Simulation summary

compound  space group  functional  minimum distance from Hf to its nearest neighbors [angstrom]  distance from hafnium to the furthest atom in its first coordination sphere [angstrom]
Hf$_{2}$TiCrN$_{4}$  P2/m, No. 10  DFT (PBE)  2.204  2.222
monoclinic HfO$_{2}$  P2$_{1}$/c, No. 14  DFT (PBEsol)  2.033  2.218
HfSSe  C2/m  PBE+D3(BJ)  2.537  2.663
HfMoCN  Pm, No. 6  DFT (PBEsol)  2.094  2.276
HfZr$_{3}$S$_{2}$Se$_{6}$  Pm, No. 6  PBE+D3(BJ)  2.536  2.684
Y$_{2}$HfTiO$_{7}$  Cm, No. 8  DFT (PBEsol)  1.950  1.992
SrHfRu4Si4  C2/m  DFT (PBEsol)  3.090  3.489
Hf3CN2  P2/m  r2SCAN meta-GGA  2.244  2.299
HfTaC2  P2/m  DFT (PBE)  2.284  2.314
Hf$_{3}$Zr$_{3}$N$_{4}$O$_{6}$  Cm, No. 8  r2SCAN meta-GGA  1.982  2.299
HfTiO$_{4}$  Pc, No. 7  r2SCAN meta-GGA  2.044  2.374
HfTiN2  C2  DFT (PBEsol)  2.176  2.226